First-principles data

BEEF-vdW run on molybdenum gallium oxide (MoGaO4) (I4_1md, no. 109) finished: maximum spin magnetic moment on a single atom = 0.869 Bohr magnetons